First-principles data

r2SCAN+D3(BJ) predicts that AgAu$_{3}$O$_{10}$Ru$_{2}$ [Pmm2, No. 25] has an average bond length from Au to its 4 closest atoms of 2.125 Å.